Simulation summary

1. aluminium in #225, Ir_Al at the 60° 1/2⟨110⟩ dislocation, Burgers vector 1/2⟨110⟩, line along ⟨110⟩, glide plane (111), one defect per 8.5 Å of line: PBEsol distance between Ir and its closest neighboring atom in the bulk 2.76 angstrom, Löwdin atomic charge on Ir (bulk) 0.28 e